DFT results

Compound & System & Method & ω_1 (harmonic, 6 modes in ascending order) [cm^-1] & ω_2 (harmonic, 6 modes in ascending order) [cm^-1] & ω_3 (harmonic, 6 modes in ascending order) [cm^-1] & ω_4 (harmonic, 6 modes in ascending order) [cm^-1] & ω_5 (harmonic, 6 modes in ascending order) [cm^-1] & ω_6 (harmonic, 6 modes in ascending order) [cm^-1] \\
\hline
gaseous InH2F⁺ & doublet, rearranged, cation of: fluorodihydridoindium & ωB97X-D3(BJ) & 155 & 192 & 231 & 247 & 1363 & 3983 \\